Simulation summary

Compound & Space group & System & Method & Remark & Result \\
\hline
InRh3Mg2 & Cmmm, No. 65 & - & RPBE & - & E_ads(O) from RPBE 0.00 eV; energy of adsorption of CO (GGA-RPBE) -2.16 eV; E_ads(O) − E_ads(CO) (RPBE) 2.157 eV \\
AlY2Ge3 & Pnma, No. 62 & (100) surface plane & RPBE & - & E_ads(O) from RPBE -1.359 eV \\
Sn3Se4 & R-3m, No. 166 & (0001) surface plane & RPBE & - & E_ads(O) from RPBE 2.16 eV; energy of adsorption of CO (GGA-RPBE) -0.01 eV; E_ads(O) − E_ads(CO) (RPBE) 2.17 eV \\
Zn2ZrGe2 & Cmcm, No. 63 & (151) surface plane & RPBE & - & E_ads(O) from RPBE -0.38 eV; energy of adsorption of CO (GGA-RPBE) -1.04 eV; E_ads(O) − E_ads(CO) (RPBE) 0.66 eV \\
D019 Ir3W & - & (0001) surface plane & RPBE & - & E_ads(O) from RPBE -0.70 eV; E_ads(N) from RPBE -0.41 eV; ΔE_N* − ΔE_O* (RPBE) 0.295 eV \\
Sn3Pt12Ta & P4/mmm, No. 123 & (114) surface plane & RPBE & - & E_ads(O) from RPBE -0.29 eV; E_ads(C) from RPBE 2.46 eV; ΔE_C* − ΔE_O* (RPBE) 2.75 eV \\
Pt2Sb3Te & P-3m1, No. 164 & (0001) surface plane, slab: large & RPBE & - & E_ads(O) from RPBE 1.47 eV \\
Zn15Au2Nd2 & R-3m, No. 166 & (0001) surface plane & RPBE & - & E_ads(O) from RPBE -0.75 eV; E_ads(C) from RPBE 2.62 eV; ΔE_C* − ΔE_O* (RPBE) 3.37 eV \\
CuZr2Mg & P4mm, No. 99 & (001) surface plane & RPBE & - & E_ads(O) from RPBE -1.77 eV \\
AlFe14V & Cmmm, No. 65 & (001) surface plane & RPBE & - & E_ads(O) from RPBE -0.982 eV \\
Fe7Rh & Im-3m & (110) surface & RPBE & - & E_ads(O) from RPBE -0.74 eV; E_ads(C) from RPBE 1.26 eV; ΔE_C* − ΔE_O* (RPBE) 2.006 eV \\
FeV & Pm-3m, No. 221 & (110) surface plane & RPBE & - & E_ads(O) from RPBE -2.035 eV \\
CoMnGe & P6_3mc, No. 186 & (0001) surface plane & RPBE & - & E_ads(O) from RPBE 0.453 eV \\
ThAsSe & P4/nmm, No. 129 & (001) surface plane & RPBE & - & E_ads(O) from RPBE -0.086 eV; energy of adsorption of OOH (GGA-RPBE) 2.54 eV; E_ads(O) − E_ads(OOH) (RPBE) -2.63 eV \\
Zn3Cs2GeSb4 & Ibam, No. 72 & (001) surface plane, slab: large & RPBE & relaxed again to a volume 10% larger than its try's & E_ads(O) from RPBE 0.592 eV \\
Pd2AuBi & Fm-3m & (110) surface & RPBE & - & E_ads(O) from RPBE 2.08 eV \\